r²SCAN+rVV10 gives rock-salt-structured MgO with Mg-site Be substitution (1 in 16 f.u.) ((001) film, +1% biaxial epitaxial strain, Cm phase, a_pc ≤ b_pc) (remark: this method missed its lab check; r2SCAN+rVV10 missed a lab check of how strain shifts anatase's soft mode) a fraction of the a-axis ionic permittivity due to the soft mode of 0.11, a relative weight of the soft mode in the phonon part of the permittivity (E ∥ b) of 0.11 and a soft-mode share of the c-axis lattice permittivity of 0.19.

HSE06-D3(BJ)//r²SCAN+rVV10 gives the etch step (*O)2SiF2 + HF(g) + NH3(g) → (*O)SiF3 + *OH + NH3(g) (HF breaking the Si-O back bond, with NH3 as the proton's relay; once the site has reacted with 1 HF) on a-SiO2 with 4.1 OH/nm² (four-coordinate silicon site, initial bond distances 1.57 and 1.58 Å to fluorine, 1.59 and 1.61 Å to oxygen, 1.45 nm² cell) (remark: not checked against measurements; a proton is already shared or passed in the adsorbed state; one patch of a glass that a learned potential made; one site of one small amorphous model; the surface is metastable, as it has a lower form) a total adsorption energy of both molecules before reaction, negative if bound of -1.74 eV.

PBEsol on r²SCAN geometries gives an extra Ga atom in amorphous SiO2 of low density (charge +2, Fermi level at mid-gap, mean over cells' lowest sites) (remark: not checked against measurements; the glass is a bond-switching model) a solution energy with bulk gallium as the reference state of 4.52 eV and a dissolution energy with respect to a free Ga atom of 1.46 eV.

r²SCAN on r²SCAN+rVV10 geometries predicts that a surface O atom (bonded to H and 3 Hf; donating an H bond to O; 1.5 Å below the adsorbate-free surface's top heavy atom) beside reacted acetylacetone (enol) (split into C5H7O2 (on Hf) and H (on O)) on hydroxylated monoclinic HfO2(-111) slab carrying 2.3 terminal OH groups, 2.3 bridging OH groups and 2.3 H2O molecules per square nanometer of surface (adsorbate coverage of 0.76 per nm²) (remark: other products may be lower) has a net Bader charge of the oxygen atom in the ground state of -1.39 e and an O Bader charge (core-hole state, incl. hole charge) of -0.88 e.

rev-vdW-DF2 with HSE06 band edges gives Si_In in ordered In0.25Al0.75P (P-43m) (ordered alloy, elemental reference states for all atomic chemical potentials) (remark: not checked against measurements) an energy of defect formation with the Fermi level at the gap centre of 0.05 eV and an energetically most favorable charge state, Fermi level halfway between VBM and CBM of 1 e.

RPBE on r²SCAN geometries gives sodium diffusion by exchange with a vacancy in columbium (Im-3m) (substitutional on the Nb site, paired with V_Nb) (remark: not checked against measurements) an activation energy for migration in three dimensions of 0.71 eV, an E_saddle,max (solute hops) − E_min (solute–vacancy pair) of 0.10 eV and a solute–vacancy binding energy (positive = attractive) of 0.56 eV.

DFT-r2SCAN gives an O atom (bonded to 4 Ga; 2.47 Å from the defect) at an O vacancy with one H 2.9 Å away (charge -1; as H on metal; the missing O was bonded to 3 Ga; the metals nearest to the vacant site are Ga at 1.3 Å, Ga at 1.6 Å, Ga at 2.6 Å, Ga at 3.5 Å and Ga at 3.5 Å) in am-Ga2O3 (remark: such values missed their lab check; a learned potential made the glass; metals trap two of the electrons) a ¹⁷O quadrupole coupling C_Q (eQV_zz/h) of -1.80 MHz and a η (EFG) of 0.78.

rev-vdW-DF2 predicts that the reaction Si2H6* → SiH3SiH2* + H* on Co/Si-terminated CoSi(100) precovered with 1.9 (EtCp) per nm² (1.56 nm² cell) (remark: not checked against measurements; it may split as it lands) has a reaction energy with each species adsorbed separately of -0.41 eV.

harmonic transition-state theory on optB88-vdW//rev-vdW-DF2 predicts that the reaction RuF5* → RuF4* + F* on Al-terminated RuAl(100) precovered with 2.8 CH3CH(CH2)CH3 per nm² (1.07 nm² cell) (remark: the same calculation in rev-vdW-DF2 missed its lab check on clean surfaces' barriers; any barrier to entering the layer is left out; may be too fast, as any rise to the separated fragments isn't counted) has a log10 of the unblocked reaction probability per gas-surface encounter at 300 °C (no blocking by the layer) of 0.0.

DD-PBE0 on HSE06 geometries predicts that F_O–F_O in ordered Hf0.5Zr0.5O2 (Pc) (polar orthorhombic phase, Hf and Zr in alternate (001) planes, charge +1, spin 1/2, on the O site with 1 Hf and 2 Zr at a mean 2.11 Å and the O site with 2 Hf and 1 Zr at a mean 2.11 Å, about C1 symmetry, nucleus: Zr with 5 O at 2.13 to 2.22 Å and 2 F at 2.18 to 2.33 Å, with the most spin) (remark: not checked against measurements; this charge is never the stable one; the sign means little, as η is near 1) has a C_Q(⁹¹Zr) of 47.6 MHz.

optB88-vdW//rev-vdW-DF2 predicts that dissociation of adsorbed H2O2 into 2 adsorbed OH on Mo(110) at a Cl precoverage of 8.9 nm⁻² (surface cell area 1.12 nm²) (remark: the same calculation in rev-vdW-DF2 missed its lab check on clean surfaces' barriers; the barrier may be too high, as the path starts above the reactants' lowest state; the layer rearranges into a higher form than its reference, and a lower one may exist; the saddle is mainly another motion than the bond's breaking) has a transition-state level on the energy profile, with the gas-phase reactant as zero of 0.71 eV.

r²SCAN + T-matrix and Boltzmann transport gives Au on C's site in 3C-SiC (F-43m) (charge +1, no free-carrier scattering, 1e20 defects/cm³) (remark: this method missed its lab check on dopants that give free carriers; rough, as its electronic state depends on the k-points) an average defect scattering rate of 2 THz phonons from mass contrast alone of 4.8 ns⁻¹, an average defect scattering rate of 3 THz phonons from mass contrast alone of 68 ns⁻¹, an average defect scattering rate of 4 THz phonons from mass contrast alone of 880 ns⁻¹, an average defect scattering rate of 6 THz phonons from mass contrast alone of 130 ns⁻¹, an average defect scattering rate of 8 THz phonons from mass contrast alone of 65 ns⁻¹ and an average defect scattering rate of 12 THz phonons from mass contrast alone of 79 ns⁻¹.

BEEF-vdW on rescaled rev-vdW-DF2 geometries predicts that Ni(111) (FM state) with Ir on one Ni site 4.0 Å deep (remark: the same calculation in rev-vdW-DF2 missed its lab check on pure metals) has an Ir_Ni defect formation energy (μ_Ir from solid Ir, μ_Ni from ferromagnetic bulk Ni) of 0.10 eV.

rev-vdW-DF2//r²SCAN+rVV10 predicts that the reaction O-SnCl3* + H2O → O-SnCl2(OH)* + HCl (co-reactant's ligand exchange; following O-H* + SnCl4 → O-SnCl3* + HCl; the grafted Sn is bonded to one O and one OH of the surface) on hydroxylated bixbyite In2O3(111) with 3.4×10¹⁴ cm⁻² bridging OH groups (1.78 nm² surface cell) (remark: not checked against measurements) has an adsorption energy prior to reaction, negative for binding of -0.94 eV, a reaction energy from separated reactants to separated products of 0.52 eV, a pre-desorption reaction energy, from separated reactants to adsorbed products of 0.09 eV and a desorption energy of the gaseous product of 0.43 eV.

r²SCAN with semicore states predicts that an O atom (bonded to 3 Ga at 1.87 to 1.92 Å) in amorphous In-Ga oxide (In:Ga = 1:5) (defect-free, quenched sample 7) (remark: such values missed their lab check; a learned potential made the glass) has a ¹⁷O quadrupole coupling C_Q (eQV_zz/h) of 5.64 MHz.

DFT-HSE06 gives Mg_B–V_N in h-boron nitride (at the measured lattice, charge -1, spin 1/2, about Cs symmetry, nucleus: B with 3 N at 1.43 Å, 2.42 Å from the atom with the most spin) a nuclear quadrupole coupling constant of ¹¹B of 3.60 MHz, a quadrupole asymmetry parameter of 0.03, an atomic spin population (Voronoi partitioning) of 0.044 electrons, a s contribution to the site's PAW-sphere spin magnetisation of 0.002 electrons and an integrated p spin density inside the atomic PAW sphere of 0.027 electrons.

DFT (LDA) gives NiAl (CsCl structure) Σ3 (111)[1-10] STGB containing Co substituted for Ni (areal solute density 3.52 atoms/nm²) (remark: the functionals differ on the solute's moment) a moment on the Co solute atom of 0.00 Bohr magnetons.

PW6B95-D3(BJ)//ωB97X-D3(BJ) predicts that the gas-phase reaction Hf(CH3O)(MeCp)2(CH3) + cyclo[OSiH2OSiH2OSiH2] → Hf(OSiH2OSiH2OSiH2CH3)(CH3O)(MeCp)2 (second reactant: a molecular model of a siloxane ring of three Si; surface modeled: silica) (remark: not checked against measurements; part of the path wasn't followed, so the barrier may be higher) has a ΔH‡ (298 K, singlet, vs. separated reactants) of 67.7 kJ/mol.

DD-PBE0 on HSE06 geometries predicts that Zn on Ga's site next to Zn on Ga's site in wurtzite GaN (P63mc) (charge -1, spin 1/2, about Cs symmetry, nucleus: Ga with 4 N at 1.93 to 1.95 Å, 1.93 Å from the atom with the most spin) has a ⁶⁹Ga quadrupole coupling constant of -3.59 MHz and an atomic spin population (Voronoi partitioning) of -0.003 electrons.

PBE0-D3(BJ)/SMD//B3LYP-D4 gives OH⁻-induced Si–Si cleavage of SiH(SiH3)F-SiH3 in water (cluster model for Si) (with 3 extra explicit water molecules and 1 M etchant, via an associative route other than the lowest route identified) (remark: this method missed its lab check) an effective activation Gibbs energy at 25 °C (maximum rise above the lowest preceding minimum, reactants included) of 32.2 kJ/mol.

DFT-HSE06 predicts that Ti_Al–Y_Al in wurtzite aluminium nitride (ground-state configuration in each charge state) (remark: not checked against measurements) has an Ω_rel at q = 0 of 16.7 Å^3, a dE_f/dε for biaxial strain in the (001) plane, tension positive, q = 0 of -464 meV/%, a rate of change of the formation energy with uniaxial-stress tensile strain along [100], q = 0, lowest value over orientations of -176 meV/% and a dE_f/dε for uniaxial stress ∥ [100] (ε > 0 in tension, q = 0, max. over orientations) of -159 meV/%.

r²SCAN with a full core hole gives an O atom (of a hydroxyl; neighbours Ga at 1.94 Å (which has 5 O), In at 2.31 Å (6 O); H at 0.968 Å; 0.97 Å from the defect) at interstitial H (charge +1; as a hydroxyl; nearest metals Ga at 2.4 Å, Ga at 2.6 Å, In at 2.8 Å, In at 3.1 Å and Zn at 3.3 Å) in low-density a-InGaZnO4 model with ρ = 5.24 g·cm⁻³ (remark: such values missed their lab check; a learned potential made the glass; includes a lasting rearrangement of the glass) an O K-edge XAS onset shift vs. the same atom in the defect-free structure of 2.19 eV and a centre-of-gravity shift of the O K-edge absorption spectrum with respect to the same atom in the defect-free cell of 0.81 eV.

harmonic transition-state theory on r²SCAN+rVV10//rev-vdW-DF2 gives the decomposition of SiH3Cl* into SiH2Cl* and H* over Si-terminated C54 TiSi2(111) with CH3CH(CH3)O preadsorbed at 4.4 × 10¹⁴ cm⁻² (surface cell area 1.36 nm²) (remark: the same calculation in rev-vdW-DF2 missed its lab check on clean surfaces' barriers; the layer has a lower arrangement that the search missed; the surface itself rearranges; counts from the reactant's rearranged layer; the top may be too high, as its layer is in a higher form than the reactant's; the search may have missed a lower arrangement of the layer; any barrier to entering the layer is left out) a log10 of the unblocked reaction probability per gas-surface encounter at 300 °C (no blocking by the layer) of -5.8.

B3LYP-D4/C-PCM gives the second transition state in the aqueous cleavage of the Si-N bond of Si(OSiH3)(NH2)2-NHSiH3 (a cluster model of silicon oxynitride) by water (helped by NH3) (3 further explicit waters, etchant at 1 mol/L, associative path; at this point: H transfer) a Si–N(leaving group) distance of 1.747 Å and an unsigned wavenumber of the imaginary mode of 786 cm-1.

r²SCAN on HSE06 geometries gives Hf_Al–Hf_Al in θ-aluminum(III) oxide (C2/m) (charge +1, spin 1/2, on the Al site with 6 O at a mean 1.93 Å and the Al site with 6 O at a mean 1.93 Å, about Cs symmetry, nucleus: Al with 6 O at 1.83 to 2.05 Å, 3.15 Å from the atom with the most spin) an e²qQ/h of ²⁷Al of 5.01 MHz and an atomic spin population (Voronoi partitioning) of 0.002 electrons.

harmonic transition-state theory on optB88-vdW//rev-vdW-DF2 gives the reaction SiHCl3* → SiCl3* + H* on Si-terminated tetragonal MoSi2(112) precovered with 6.5 Br per nm² (1.24 nm² cell) (remark: the same calculation in rev-vdW-DF2 missed its lab check on clean surfaces' barriers; the layer has a lower arrangement that the search missed; the surface itself rearranges; counts from the reactant's rearranged layer; the top may be too high, as its layer is in a higher form than the reactant's; may be too fast, as any rise to the separated fragments isn't counted) a log10 of the unblocked reaction probability per gas-surface encounter at 300 °C (no blocking by the layer) of -14.8.

DFT-r2SCAN predicts that oxygen interstitial near the heterointerface of an amorphous HfO2 film on amorphous InGaZnO4 (located 1.1 Å from interface 1 within a-InGaZnO4, at q = +2 bonded to 1 Hf + 1 O + 1 Zn, at q = -2 bonded to 2 In + 1 Zn) (remark: one site in one model; shallow levels aren't counted; includes a wider rearrangement of the stack; the defect moves or rebonds away from this site) has a stable defect charge at E_F − E_V = 0, with E_V that of a-InGaZnO4 of 2 e and a stable charge state at the CBM of amorphous InGaZnO4 of -2 e.

r²SCAN + one-dimensional multiphonon theory with HSE06 coupling predicts that C on Si's site next to interstitial H in zinc-blende SiGe (F-43m) (an ordered alloy, net spin 1 μB at charge 0 and 0 μB at charge -1, in a metastable form at charge -1) (remark: the same atoms are lower as another defect; from an extrapolated curve; other routes probably dominate; such values missed their lab check badly, and real capture can be far faster) has a direct nonradiative multiphonon hole capture cross section at T = 300 K, initial charge state -1 of 3.7e-18 cm².

HSE06 on r²SCAN geometries predicts that an O atom (bonded to 2 In and 2 Zn; 2.94 Å from the defect) at an O vacancy with one H 4.1 Å away (charge -1; as H on metal; the missing O was bonded to 3 In and 1 Ga; the metals nearest to the vacant site are In at 1.6 Å, In at 1.7 Å, In at 2.5 Å, In at 3.3 Å and In at 3.4 Å) in a-InGaZnO (In:Ga:Zn = 4:1:1) (remark: such values missed their lab check; a learned potential made the glass; it may ionize in a larger cell; metals trap two of the electrons, and in HSE06 such forms are almost never as stable as charge +1) has a ¹⁷O quadrupole coupling C_Q (eQV_zz/h) of -2.01 MHz.

harmonic transition-state theory on RPBE//rev-vdW-DF2 gives the reaction Ni(CH2CHCH2)(Cp)* → Ni(CH2CHCH2)* + (Cp)* on Ni-terminated δ-Ni2Si(100) (axes b < a < c) precovered with 5.7 CH3 per nm² (surface cell area 1.05 nm²) (remark: the layer rearranges into a higher form than its reference, and a lower one may exist; any barrier to entering the layer is left out; no saddle, and the path may rise further; may be too fast, as any rise to the separated fragments isn't counted) a log10 of the unblocked reaction probability per gas-surface encounter at 300 °C (no blocking by the layer) of -21.3.

DFT-r2SCAN gives hafnium metal (P6_3/mmc) (shear plane (0001), shear direction [1-100], remaining stresses zero) a stored elastic energy under 1.4% shear deformation of 0.8 meV/atom, a stored elastic energy under 3.5% shear deformation of 5.3 meV/atom, a stored elastic energy under 7% shear deformation of 20.7 meV/atom, a stored elastic energy under 10.5% shear deformation of 44.6 meV/atom, a stored elastic energy under 12.2% shear deformation of 58.9 meV/atom and a stored elastic energy under 14% shear deformation of 74.2 meV/atom.

r²SCAN + transition-state theory with r²SCAN vibrations gives V_Si at the Si/W-terminated C11b WSi2(110) surface (bulk-truncated surface) (remark: this method missed its lab check on pure metals' adatoms; this ideal face wouldn't be stable in equilibrium) a log₁₀(D_⊥ / cm² s⁻¹) of the defect at 300 °C, perpendicular to [-110] of -8.4.